First-principles data

At the PBEsol ΔSCF on r2SCAN+rVV10 geometries level, a surface Ti atom (bonded to 4 O, and to O of the adsorbate; 1.5 Å below the adsorbate-free surface's top heavy atom) beside reacted MeCHO (turned into C2H5O2 (with OH from the slab, on Ti)) on hydroxylated anatase TiO2 (001) facet with 4.7 singly coordinated OH groups per nm² (at a coverage of 0.78/nm²) (remark: the real surface's full reconstruction is left out; other products may be lower; less sure for a transition metal in a compound) shows a titanium 2p3/2 core-electron binding energy shift (ΔCEBE) from the same level in the substrate of -0.35 eV. According to PBEsol ΔSCF on r2SCAN+rVV10 geometries, a surface Ti atom (bonded to 5 N, and to N of the adsorbate; level with the adsorbate-free surface's top heavy atom; one of 2 alike) beside the adsorbed product of the step Zr(NMe2)4 → Zr(NMe2)3* + NMe2* on bare, unpassivated (100) TiN (at a coverage of 0.86/nm²) (remark: its lab check passed, but had no case like this; the program warned about the relaxation's electronic state; the product may have lower forms) has a titanium 2p3/2 core-electron binding energy shift (ΔCEBE) from the same level in the substrate of -0.04 eV.